According to r2SCAN+rVV10, Ac2KCl7 (R-3m) has a shortest Ac–Cl bond length of 2.84 angstrom and a shortest K–Cl bond length of 3.20 angstrom.

According to r²SCAN, FeNiP (P-62m) has a DOS(E_F) of 0.49 per eV per atom.

At the r²SCAN level, NiCa2Ge3 (Fmmm) (remark: metallic, and in good metals electrons carry most of the heat) shows a ratio of bulk modulus to shear modulus of 1.54, a v_l of 5.14 km/s, a transverse sound velocity of 3.03 km/s, an average acoustic velocity of 3.36 km/s, a Debye temperature of 362 K and a κ_L,min of 0.82 W/(m K).

According to r2SCAN+rVV10, PuY3Rb3Se8 (R-3m) has a principal component of the electric field gradient at the rubidium site of -4.90 ×10²¹ V/m², a Rb quadrupolar asymmetry parameter η_Q of 0.36, an absolute value of eQV_zz/h at the rubidium nucleus of 15.8 MHz, a highest nuclear quadrupole resonance frequency of rubidium of 8.09 MHz, a principal component of the electric field gradient at the yttrium site of 1.76 ×10²¹ V/m² and an Y quadrupolar asymmetry parameter η_Q of 0.38.